Computed values

## monoclinic hafnium oxide, Zr(Hf)-Cu(i) complex, charge +2, spin 1/2, about C1 symmetry, nucleus: Cu with 4 O at 1.90 to 1.91 Å and 2 Hf at 2.55 Å, part of the defect and with the most spin
PBEsol on HSE06 geometries results
spin-up minus spin-down electron count in the atom's Voronoi cell: 0.510 electrons